* gaseous LiF: PBE0-D3(BJ) Li-F distance (centre to ligand) 1.568 Å, intrinsic atomic orbital charge on the central Li 0.95 e, Bader charge on the central Li 0.92 e